## amorphous SiO2 with 4.1 Si-CH3 per nm², reaction Ru(tmm)(CO)3 → RuC7H6O3(CH3)* (in which the surface's Si-C bond parts, with what it took from the surface in brackets; Ru(tmm)(CO)3 = tricarbonyl(trimethylenemethane)ruthenium), 1.45 nm² cell, gas at 10 Pa
transition-state theory on ωB97M-V//r2SCAN+rVV10 results
remark: r2SCAN+rVV10 missed its lab check on sticking probabilities; may include the release of crowding strain; one patch of a glass that a learned potential made; the saddle may be that of another motion; the slab may have a lower form; with estimated vibrations
log10 of the site-normalized net reaction rate in s⁻¹ at 150 °C, with competing channels neglected: -37.9
log10 of the site-normalized net reaction rate in s⁻¹ at 250 °C, with competing channels neglected: -30.3
log10 of the site-normalized net reaction rate in s⁻¹ at 350 °C, with competing channels neglected: -25.1
log10 of the site-normalized net reaction rate in s⁻¹ at 450 °C, with competing channels neglected: -21.3